First-principles data

monoclinic HfO2 in P21/c, Sn on Hf's site next to Sn on Hf's site, charge +1, spin 1/2, about C1 symmetry, nucleus: Hf with 7 O at 2.03 to 2.21 Å, 2.18 Å from the atom with the most spin
functional: r2SCAN on HSE06 geometries
net spin within the atom's Voronoi cell: -0.012 electrons

4H-SiC in P6₃mc, #186, B-Al pair (B_C–Al_Si), 4H polytype, charge +1, spin 1/2, on the hexagonal site of Si and the quasi-cubic site of C, about Cs symmetry, nucleus: Si with 3 C at 1.86 to 1.90 Å and 1 B at 1.96 Å, 1.96 Å from the atom with the most spin, mean of 2 alike
functional: DFT-HSE06
remark: this charge is never the stable one; probably depends on the cell's size
net spin within the atom's Voronoi cell: 0.031 electrons
s contribution to the site's PAW-sphere spin magnetisation: -0.001 electrons
l = 1 component of the spin population in the atom's PAW sphere: 0.019 electrons
d-orbital spin population in the atom's PAW sphere: 0.009 electrons